Crystal & Symmetry & Theory & Mean density of states in a window of roughly ±0.2 eV centred on EF [states/eV per atom] \\
\hline
CuSiP2 & I-42d & DFT-LDA & 0.541 \\